gaseous YI3 (name: yttrium triiodide) was studied in ωB97X-D3(BJ), where its zero-point energy equals 0.050 eV.

Within HSE06 ΔSCF on r2SCAN+rVV10 geometries, a surface O atom (bonded to H and 2 Al; donating an H bond to O; 2.5 Å below the adsorbate-free surface's top heavy atom) beside intact adsorbed SiCl2 on am-Al2O3 with a surface OH concentration of 7.2 per nm² (adsorption density 0.90 nm⁻²) (remark: its lab check passed, but had no case like this; one small patch, and a learned potential made the glass; the surface is metastable, as it has a lower form; at best metastable, as a reacted form is lower; a bond of the surface opens) is found to have a core-level O 1s binding energy (from the vacuum level of the adsorbate-free surface, calibrated to one measured line) of 538.06 eV and a core-level O 1s binding-energy shift (relative to the substrate's own line) of 2.07 eV.

the tungsten silicide WSi2 (space group No. 139) (C11b-type, stress-relaxed [100] tensile test, constant hydrostatic P = 4 GPa, stress and strain referenced to the unstretched crystal at P) was studied in DFT-r2SCAN (remark: past the first instability in r2SCAN), where its transverse strain (along [010], at 15% tensile strain) equals -3.8 %, its transverse strain (along [010], at 16.2% tensile strain) equals -4.5 % and its transverse strain (along [010], at 17.5% tensile strain) equals -5.8 %.

Within DFT-r2SCAN, Ir on Ta's site in amorphous Ta50N32O18 (mean over sites) (remark: not checked against measurements; a learned potential made the glass; some hops differ from the host atom's; sites were chosen for an easy hop of the host's atom) is found to have a binding energy to a neighbouring Ta vacancy (positive if they attract) of 0.47 eV.

An Ag interstitial defect in monoclinic HfO2 (space group No. 14) (total spin moment of 1 μB in the 0 charge state and 0 μB in the -1 charge state) was studied in DFT-HSE06 (remark: one charge is never the lowest (negative U)), where its transition level above valence band (0/-1) equals 4.61 eV and its transition level below conduction band (0/-1) equals 1.11 eV.

the C–Cd pair (neutral atoms, isolated) (lowest electronic state found, unrestricted calculation) was studied in scalar-relativistic r2SCAN, where its expectation value of S² (1 Å apart) equals 2.01, its expectation value of S² (1.1 Å apart) equals 2.01, its expectation value of S² (1.2 Å apart) equals 2.01, its expectation value of S² (1.3 Å apart) equals 2.01, its expectation value of S² (1.4 Å apart) equals 2.01 and its expectation value of S² (1.5 Å apart) equals 2.02.

Within HISS, an O vacancy plus added NH near the interface between amorphous HfO2 and the amorphous In2O3 beneath it (depth in a-HfO2 = 2.0 Å, relative to interface 1) (remark: one site in one model; shallow levels aren't counted; the passivant doesn't stay bonded at the defect; includes a wider rearrangement of the stack) is found to have a stable charge with the Fermi level at the VBM of amorphous In2O3 of 4 e and a stable charge with the Fermi level at the CBM of amorphous In2O3 of 0.00 e.

Within r2SCAN+rVV10//rev-vdW-DF2, the reaction CHCHCHC* → CHCHCH* + C* on Si-terminated C54-TiSi2(111) (remark: the same calculation in rev-vdW-DF2 missed its lab check; the surface itself rearranges; the saddle has no imaginary mode on a rigid slab; the barrier may be too low, as DFT didn't follow the whole path) is found to have an activation barrier from the adsorbed reactant of 1.48 eV.

missing oxygen atom in amorphous In-Ga oxide with an In-to-Ga atomic ratio of 1:2 (180-atom cell, configuration 3) was studied in HISS (remark: a learned potential made the glass; not checked against measurements), where its transition level below conduction band (+2/0, between each charge's most stable site) equals 0.20 eV.

The etch step Cl2(g) → Cl (held as an anion, near the surface but with no covalent bond to it) + Cl (on the site's own Si and its neighbour Ge), with the surface's Si-Ge (the named bond) parted (the first reaction of Cl2 near the Si-Ge dimer bond of (*Ge)(*GeCl)(*Si)SiCl) on Si0.5Ge0.5(100)-2×1 capped with one Cl per dimer atom (1.22 nm² supercell) was studied in r2SCAN+rVV10 (remark: this method missed its lab check on barriers; another bond may react more easily; one random arrangement of the alloy), where its activation barrier (from the adsorbed state) equals 0.53 eV, its transition-state energy (relative to the separated reactants) equals 0.33 eV, its reverse barrier equals 0.62 eV and its overall barrier (largest rise from any state to a later one) equals 0.53 eV.

Within RPBE//rev-vdW-DF2, Mo(CH3NCH2)(N(CH3)2)3 adsorbed on Si-terminated tetragonal MoSi2(112) (remark: the same calculation in rev-vdW-DF2 missed its lab check) is found to have a formation energy (against Mo(s), CH4(g), NH3(g) and H2(g)) of 10.81 eV.

Within DFT-HSE06, nitrogen incorporated in place of oxygen in an amorphous In-Ga-O network (In-to-Ga ratio of 3 to 1) (at the oxygen site bound to gallium at 1.84 and 1.98 Å and to indium at 2.24 and 2.43 Å prior to defect formation) (remark: a learned potential made the glass; not checked against measurements, and a related check on crystals missed; one site in one model) is found to have a transition level above valence band (+1/-1) of 2.00 eV.